fluorinated monoclinic HfO2(-111), with 18.3 F per nm², surface Hf atom (bonded to 3 O and 4 F, and to N of the adsorbate; 2.1 Å below the adsorbate-free surface's top heavy atom) beside intact adsorbed pyridine, coverage 0.76 per nm² by r²SCAN+rVV10 (remark: the surface is metastable, as it has a lower form; a bond of the surface opens) → shortest bond length Hf-O 1.96 Å, longest bond length Hf-O 2.27 Å, shortest bond length Hf-F 2.04 Å, longest bond length Hf-F 2.42 Å, bond length Hf-N (to the adsorbate) 2.39 Å